formula, symmetry, system, method, remark, result
amorphous InGaZnO_x (In/Ga/Zn molar ratio 5/1/6), -, "O atom (neighbours Zn at 1.94 Å (which has 3 O), Zn at 1.97 Å (4 O), Zn at 1.99 Å (3 O), Zn at 2.03 Å (4 O); 2.61 Å from the defect) at an O vacancy (charge 0; the missing O was bonded to 2 In and 2 Zn; nearest metals In at 1.7 Å, Zn at 1.7 Å, In at 2.4 Å, Zn at 2.7 Å and Zn at 3.1 Å)", DFT-r2SCAN, not checked against measurements; a learned potential made the glass; with the core hole its sign may differ, "ΔEB(O 1s, initial state) with respect to the pristine-film O average 0.52 eV; initial-state O 1s core-level shift (CLS) from the same atom's binding energy in the pristine structure 0.49 eV"
F on O's site in amorphous In-Ga-Zn oxide (In:Ga:Zn = 1:1:4), -, "at an O site originally bonded to Ga at 1.82 Å, Zn at 1.90 Å, Zn at 1.94 Å", DFT-HSE06, a learned potential made the glass; not checked against measurements; one site in one model; one of its charges may have a lower form, (+1/-1) thermodynamic transition level below the conduction band edge -0.47 eV
amorphous InGaZnO_x (In/Ga/Zn molar ratio 2/1/1), -, "O atom (bonded to 4 In; 2.87 Å from the defect) at an O vacancy holding two H (charge 0; as two H on metals; the missing O was bonded to 1 In, 2 Ga and 1 Zn; nearest metals Ga at 1.7 Å, Zn at 1.8 Å, In at 2.2 Å, Ga at 3.1 Å and In at 3.7 Å)", DFT-r2SCAN, such values missed their lab check; a learned potential made the glass, ¹⁷O quadrupolar coupling constant C_Q -1.22 MHz; quadrupolar asymmetry 0.41
otherwise hydrogen-covered silicon (110) face, -, "band of the Si-H stretch of SiH bonded to three Si (3 modes per cell) beside the reacting site before the step SiHCl3(g) → SiCl3* + H* (at two bonded surface atoms (bare Si and bare Si)), supercell cross-section 1.3 nm²", rev-vdW-DF2, not checked against measurements, infrared intensity per cell for polarization perpendicular to the surface 30 km/mol
CH3 adsorbed on Si-terminated tetragonal WSi2(112) precovered with 4.8 CH3 per nm², -, 1.24 nm² cell, rev-vdW-DF2, -, net Bader charge of the adsorbate -0.64 e; change in surface work function after adsorption 0.02 eV; wavenumber of the stiffest harmonic adsorbate mode 3052 cm^-1
amorphous In-Ga oxide (In:Ga = 1:1), -, "O atom (neighbours Ga at 1.88 Å (which has 5 O), Ga at 1.92 Å (3 O), In at 2.08 Å (5 O); 3.23 Å from the defect) at an O vacancy with one H 3.2 Å away (charge -1; as H on metal; the missing O was bonded to 1 In and 2 Ga; the metals nearest to the vacant site are In at 1.7 Å, Ga at 1.7 Å, Ga at 2.2 Å, Ga at 2.6 Å and Ga at 3.5 Å)", LAK ΔSCF on r²SCAN geometries, "not checked against measurements; a learned potential made the glass; metals trap two of the electrons, and in HSE06 such forms are almost never as stable as charge +1; includes a lasting rearrangement of the glass; without the cell's charged background, about 0.2 eV higher per unit of positive charge", ΔBE(O 1s) relative to the O mean in the defect-free film -0.52 eV
monoclinic HfO2, P21/c, "F on O's site next to Y on Hf's site, charge -1, spin 1/2, on the O site with 3 Hf at a mean 2.08 Å, about C1 symmetry, nucleus: Hf with 7 O at 2.05 to 2.24 Å, 3.37 Å from the atom with the most spin", DFT-HSE06, "hardly checked against measurements for such a metal; the orbital term is left out, and may be large; the isotropic part lacks core polarization", A_iso(¹⁷⁷Hf) 18.9 MHz; dipolar ¹⁷⁷Hf hyperfine coupling constant T (A∥ = a_iso + 2T) -0.95 MHz
amorphous InGaZnO_x (In/Ga/Zn molar ratio 2/1/2), -, "O atom (bonded to 1 In and 2 Zn; 2.87 Å from the defect) at interstitial H (charge +1; as a hydroxyl; nearest metals Zn at 2.3 Å, Ga at 2.5 Å, Zn at 2.5 Å, In at 2.7 Å and Ga at 2.9 Å)", DFT-r2SCAN, "not checked against measurements; a learned potential made the glass; without the cell's charged background, about 0.2 eV higher per unit of positive charge; with the core hole its sign may differ", "ΔEB(O 1s, initial state) with respect to the pristine-film O average -0.25 eV; initial-state O 1s core-level shift (CLS) from the same atom's binding energy in the pristine structure 0.01 eV"